Task: estimate the WC result for a nanosheet of B3GaN2P2 (uniaxial strain of -2% in the sheet plane, transverse to the shortest primitive vector) (remark: doubtful: the cell may not be fully relaxed).
Answer: EA 3.53 eV